First-principles data

formula & space group & theory & density of electronic states g(E) within roughly 0.2 eV on either side of the Fermi level [states/eV per atom] \\
\hline
Ti6In2N & Fm-3m & r²SCAN & 1.363 \\